Mo₂GeSi₃ in Amm2 | HSE | volume per atom 14 Å³/atom